Calculated properties

r2SCAN+rVV10 shifted to the HSE06 gap run on Pb2SnS4 [Cmmm] finished: index of refraction along a at a wavelength of 589 nm = 3.48, nb(589 nm) = 3.26, refractive index nc at 589 nm = 3.23
r2SCAN shifted to the HSE06 gap run on Na3Tm2ScSe6 [C2/m] finished: refractive index at 589 nm normal to the ab plane = 2.40, nb(589 nm) = 2.61, index of refraction along a at a wavelength of 589 nm = 2.61
r2SCAN shifted to the HSE06 gap run on AgWAsO₆ [P-31c] finished: n⊥c (λ = 589 nm) = 2.44, refractive index nc at 589 nm = 2.27
r2SCAN+U shifted to the HSE06 gap run on RbNiPO4 [R-3] finished: n⊥c (λ = 589 nm) = 1.66, refractive index nc at 589 nm = 1.65
r2SCAN+U+rVV10 shifted to the HSE06 gap run on KSrMnCl₅ [C2/c] finished: index of refraction at 589 nm approximately perpendicular to the bc-plane = 1.62, RI at 589 nm (4° from the c axis) = 1.63, nb(589 nm) = 1.63
r2SCAN shifted to the HSE06 gap run on TlAg₂AlF₆ [R-3] finished: n⊥c (λ = 589 nm) = 1.73, refractive index nc at 589 nm = 1.82
r2SCAN+U shifted to the HSE06 gap run on Ba₇Mn(BO₃)₆ [R-3] finished: n⊥c (λ = 589 nm) = 1.89, refractive index nc at 589 nm = 1.94
r2SCAN shifted to the HSE06 gap run on NdNpO₄ [R-3m] finished: n⊥c (λ = 589 nm) = 2.41, refractive index nc at 589 nm = 2.34